{"compound": "N₇Ti₄Zr₃", "space_group": "C2/m", "method": "optB88-vdW", "DOS near E_F (about ±0.4 eV) [states/eV per atom]": 0.413}
{"compound": "C₅GeSi₄Sn₂", "space_group": "Pm", "system": "ε_[100] = -1%, uniaxial", "method": "DFT-LDA", "DOS near E_F (about ±0.4 eV) [states/eV per atom]": 0.081}
{"compound": "Nb₂S₈SnZr", "space_group": "P3m1", "system": "+1.6% (0001) biaxial strain", "method": "r2SCAN+D3(BJ)+SOC", "DOS near E_F (about ±0.4 eV) [states/eV per atom]": 0.357}
{"compound": "C₇Hf₅Zr₂", "space_group": "I4/mmm", "system": "-1% (001) biaxial strain", "method": "DFT (PBEsol)", "DOS near E_F (about ±0.4 eV) [states/eV per atom]": 0.150, "strain energy [meV atom⁻¹]": 4.879, "half-trace of the in-plane stress tensor (compression negative) [GPa]": -6.338}